{"compound": "a-SiO2 (4.1 OH/nm²)", "system": "Si atom (in C5H13O2Si; bonded to 2 O and C, and to O of the surface) of the adsorbed product of the step O-H* + Si(nPr)(OMe)3 → O-Si(nPr)(OMe)2* + MeOH, adsorbed at an areal density of 0.69/nm²", "method": "HSE06 ΔSCF on r²SCAN+rVV10 geometries", "remark": "not checked against measurements; one small patch, and a learned potential made the glass; the surface is metastable, as it has a lower form; the product may have lower forms", "core-level Si 2p3/2 binding-energy shift (relative to Si bonded to 3 O and C in gaseous Si(nPr)(OMe)3) [eV]": 0.97}